{"compound": "F3Ti", "system": "freestanding sheet, biaxial strain ε_∥ = -1%", "method": "PBEsol", "work function [eV]": 4.70}
{"compound": "Se4TaW", "system": "freestanding sheet", "method": "RPBE", "work function [eV]": 5.18}
{"compound": "CdNiTe4Ti", "system": "freestanding sheet, biaxial strain ε_∥ = +1.5%", "method": "PBE", "remark": "doubtful", "work function [eV]": 4.61}
{"compound": "CrSe4Ta", "system": "freestanding sheet, +0.8% uniaxial strain along the shortest lattice vector", "method": "optB88-vdW", "work function [eV]": 5.39}
{"compound": "SSeTi", "system": "freestanding sheet", "method": "r2SCAN", "remark": "doubtful", "work function [eV]": 5.48}
{"compound": "S2W", "system": "freestanding sheet, biaxial strain ε_∥ = +1%", "method": "PBE", "work function [eV]": 5.68}
{"compound": "BiNbSe4", "system": "freestanding sheet", "method": "PBEsol", "work function [eV]": 5.54}
{"compound": "HfSe4Sn", "system": "freestanding sheet", "method": "LDA", "work function [eV]": 6.15}